DFT results

harmonic transition-state theory on rev-vdW-DF2 run on reaction cyclo[CH2CH2CH2CHCHCH]* → chd* + H* on Al-terminated Al3Ti(110), chd: 1,3-cyclohexadiene (remark: this method missed its lab check on barriers) finished: log10(kf/s⁻¹) at 200 °C = 2.2, log10(kf/s⁻¹) at 300 °C = 4.1, log10(kf/s⁻¹) at 400 °C = 5.5, base-10 logarithm of the per-site reverse rate constant in s⁻¹ at 300 °C and unit coverages = 8.2
r2SCAN+rVV10 run on silicon-rich hydrogenated amorphous silicon nitride (SiN:H) with 13% H (modelled as Si52N56H16), reaction Si-N + HF → Si-F + H-N of one molecule with one Si-N bond, at one 1.75 Å bond picked for a low transition state, with the attacked Si bonded to 3 N and 1 Si, and the leaving N to 3 Si at angles of 113° and 116° to the bond (remark: the glass is a bond-switching model) finished: change in zero-point energy on forming the prereaction complex from the gas-phase molecule and the empty glass = 0.06 eV
DFT (r2SCAN) run on tetragonal W₂N (I4₁/amd), neutral vacancy on the W sublattice (remark: not checked against measurements; may be off by 1 eV or more, as the host rearranges round the W vacancy; the host's order may not be its lowest; the ideal crystal is unstable in this method; two searches gave different forms of the vacancy; the vacancy reconstructs) finished: formation energy referenced to bulk W = -2.23 eV
hybrid DFT (HSE06) run on monoclinic HfO2 (P21/c), Ba on Hf's site, net spin 0 μB at charge 0 and 1 μB at charge -1 (remark: one charge is never the lowest (negative U); from an extrapolated curve; such values missed their lab check) finished: structural relaxation energy of the q = 0 state from the atomic positions of the q = -1 state = 2.39 eV, SHR in charge state 0, from the geometry of charge state -1 = 50
optB88-vdW//rev-vdW-DF2 run on decomposition of adsorbed Ir(acac)(CO)₂ to adsorbed Ir(CO)₂ and adsorbed acetylacetonate on the (111) surface of iridium, acac: acetylacetonate (remark: the same calculation in rev-vdW-DF2 missed its lab check; a much lower path may exist; DFT didn't follow the whole path) finished: forward barrier Ea,fwd, referenced to the adsorbed reactant = 1.21 eV, energy of the activated complex relative to the reactant in the gas phase = -1.79 eV
DFT (r2SCAN) run on In-Ga-O in the amorphous phase (In:Ga at. ratio 1:5), Ga atom (neighbours O at 1.87, 1.87 and 1.89 Å; nearest metal Ga at 3.19 Å; 1.9 Å from the defect) with the most spin in its sphere at an O vacancy (charge +1; the missing O was bonded to 1 In and 3 Ga; nearest metals Ga at 1.9 Å, Ga at 2.2 Å, Ga at 2.3 Å, In at 2.5 Å and Ga at 3.4 Å) (remark: a learned potential made the glass; this form is never the stable one in HSE06) finished: integrated s spin density within the atom's PAW sphere = 0.110 electrons, p component of the local spin magnetization in the PAW sphere = 0.081 electrons, atomic d spin population ρd within the PAW radius = 0.011 electrons
PBE0-D3(BJ)//ωB97X-D3(BJ) run on gas-phase ion-pair formation e⁻ + ZnEt(SH) → ZnEt⁺ + SH⁻ + e⁻ (remark: not checked against measurements) finished: thermochemical threshold Eth(0 K) = 8.39 eV
r2SCAN on r2SCAN+rVV10 geometries run on a free-standing (-111) film of 6 cation layers cut from monoclinic (P21/c) HfO2, 2×1 cell, bare, doped with 1 Si for Hf per 87 Å² cell, dopants in the second cation layer (remark: the same calculation in r2SCAN+rVV10 missed its lab check) finished: segregation energy relative to the film center (negative = favorable) = -0.068 eV per Si
HSE06 on r2SCAN geometries run on a-InGaZnO (In:Ga:Zn = 1:3:2), O atom (neighbours Ga at 1.86 Å (which has 3 O), Zn at 2.08 Å (4 O), In at 2.29 Å (6 O), In at 2.47 Å (6 O); 2.44 Å from the defect) at an O vacancy holding one H (charge +1; as H on metal; the missing O was bonded to 1 In and 3 Ga; nearest metals Ga at 1.6 Å, Ga at 2.3 Å, In at 2.4 Å, Ga at 2.5 Å and Ga at 3.1 Å) (remark: such values missed their lab check; a learned potential made the glass) finished: ¹⁷O quadrupolar coupling constant C_Q = -1.38 MHz, EFG tensor asymmetry = 0.69
r2SCAN+rVV10 run on polar tetragonal (P4mm) BaTiO₃(001) slab between the (001) faces of two short-circuited platinum electrodes, BaO-terminated film of 17 cation planes under -1% biaxial strain, fcc Pt electrodes coherently strained to the film, sharp interfaces, monodomain (remark: the same calculation in HSE06 missed its lab check) finished: electron barrier Φe at the interface with negative bound polarization charge = 0.50 eV, Φn (P pointing toward the interface) = 0.96 eV, p-type Schottky barrier with polarisation pointing away from the interface = 1.76 eV, p-type Schottky barrier with polarisation pointing towards the interface = 1.30 eV
RPBE//rev-vdW-DF2 run on Ni(CH₂CHCH₂)(CH₂CHCH)* → Ni(CH₂CHCH₂)* + CH₂CHCH* on Al/Ni-terminated NiAl(110) (remark: the saddle has no imaginary mode on a rigid slab) finished: forward barrier Ea,fwd, referenced to the adsorbed reactant = 0.69 eV
DFT (r2SCAN) run on zinc-blende AlAs (F-43m), vacancy of As next to interstitial H, in its lowest form at each charge (remark: not checked against measurements) finished: (2+/0) transition level above the valence band = 0.65 eV, dε(+2/0)/dP, referenced to the VBM = -77 meV/GPa, pressure coefficient of the (+2/0) transition level relative to the conduction band, as depth below the CBM = 57 meV/GPa
transition-state theory on RPBE with r2SCAN+rVV10's prefactor run on single Al adatom at an In-substituted B-type step of Al(111), with every second edge atom replaced by In (remark: the same calculation in r2SCAN+rVV10 missed its lab check on barriers; the adatom is metastable, as it's lower once it enters or rearranges the surface; the added element's arrangement is assumed; only a scale, as the barrier is under 3 kT) finished: terrace hopping rate per path at 25 °C = 1.9e+11 s⁻¹, terrace hopping rate per path at 100 °C = 3.2e+11 s⁻¹, terrace hopping rate per path at 250 °C = 6e+11 s⁻¹, terrace hopping rate per path at 400 °C = 8.4e+11 s⁻¹
DFT (PBEsol) run on Ru ad-cluster of 4 atoms on a freestanding MoS₂ sheet one layer thick, lacking one in 16 of its top S atoms, no reaction with the surface (remark: the same calculation in r2SCAN+rVV10 missed its lab check; rests on an intact structure that is metastable against reacting with the surface) finished: energy of the heaped or upright form less the flat-lying form = -0.10 eV
RPBE//rev-vdW-DF2 run on SiH₂Cl₂(ads) → SiHCl₂(ads) + H(ads) on NiSi(111) with mixed Ni/Si termination (remark: not checked against measurements) finished: reaction energy relative to isolated adsorbed species, without coadsorbate interactions = -1.21 eV
ωB97M-V//ωB97X-D3(BJ) run on gaseous SiH3, name: silyl radical finished: Si 3p character of the vertically ionized orbital = 81 %, Si 3s character of the vertically ionized orbital = 9 %, H 1s character of the vertically ionized orbital = 7 %, root-mean-square radius of the orbital emptied on vertical ionisation = 1.5 angstrom
DD-r2SCAN + one-dimensional multiphonon theory with HSE06 coupling run on alpha-GaN, Li on the Ga site, N↑ − N↓ equivalent to 3 μB at q = +1 and 2 μB at q = 0 (remark: the same atoms are lower as another defect; the spin is unsure; the carrier changes its orbital on the way; from an extrapolated curve; such values missed their lab check badly, and real capture can be far faster) finished: direct nonradiative multiphonon hole capture cross section at T = 300 K, initial charge state 0 = 1.5e-14 cm²
r2SCAN+rVV10 run on W(110) with 5.3 Cl per nm² on its terrace, etch step *WCl5 + *Cl → WCl6(g) (the W is an adatom, and takes Cl from the terrace), 1.13 nm² cell (remark: not checked against measurements; a higher saddle may lie on the way) finished: forward activation energy, relative to the initial state (IS) = 2.91 eV, reverse reaction barrier with the products still adsorbed = 0.05 eV, effective activation energy Ea,eff (largest uphill climb from any state to a later one, desorption included) = 6.41 eV
LAK + Landauer transport run on the bcc Mo(110) / 4 atomic planes of Mo2N (fcc metal with ordered N in half of its octahedral holes)(001) / bcc Mo(110) junction, listed from the bottom up, matched at 8:3:8 surface cells, strained by up to 3.2%, each crystal's close-packed rows turned from the last one's by 8° then 8° (remark: the same calculation in r2SCAN missed its lab check on sharp joins of pure metals; an idealized interface; a layer is distorted or partly rebuilt; a lower structure may exist) finished: RA = 2.62 fΩ m², mean probability of electron backscattering at the interface = 74.5 %, Landauer–Büttiker conductance per unit area = 0.2847 ×10¹⁵ S/m²
ωB97X-D3(BJ) run on gaseous AlCl(OEt), name: chloro(ethoxo)aluminium finished: net atomic charge of aluminum in the Hirshfeld scheme = 0.47 e, net atomic charge of chlorine in the Hirshfeld scheme = -0.22 e, Hirshfeld fragment charge of the ethoxido ligand = -0.24 e, Hirshfeld ρs(Al) = 0.84, Hirshfeld ρs(Cl) = 0.10, Hirshfeld spin population on the ethoxy ligand = 0.06
r2SCAN on r2SCAN+rVV10 geometries run on Ru(0001), with a quarter layer of O in hcp hollows (2×2), C atom (in C6H5S; bonded to H and 2 C, and to O of the surface) of reacted PhSH (split into C6H5S (on O and Ru) and H (on Ru)), coverage 0.99 per nm² (remark: other products may be lower) finished: ground-state q_Bader(C) = 0.64 e, atoms-in-molecules (AIM) charge on C with the core vacancy present and its charge counted = -0.48 e, core-hole-induced increase in the adsorbate's Bader electron count (overestimates CT) = 1.19
RPBE//rev-vdW-DF2 run on CHCHCCHCH on Ni(111) (remark: the same calculation in rev-vdW-DF2 missed its lab check) finished: formation energy ΔEf with respect to gaseous CH₄ and H₂ = 7.04 eV
DFT (PBEsol) run on wurtzite ZnO (P6₃mc) finished: on-site IFC of O (softest axis) = 12.1 eV/Å², O self-force constant in the principal direction of intermediate stiffness = 12.6 eV/Å², largest eigenvalue of the on-site force-constant matrix of O = 12.6 eV/Å²
transition-state theory on CCSD(T)//PBE0-D3(BJ) run on gas-phase reaction Hf(NMe2)3(O2CH) → HfH(NMe2)3 + CO2 (remark: not checked against measurements) finished: log10 of the HPL rate constant k∞ in s⁻¹ at 200 °C = -7.9, log10 of the HPL rate constant k∞ in s⁻¹ at 300 °C = -4.2, log10 of the HPL rate constant k∞ in s⁻¹ at 400 °C = -1.6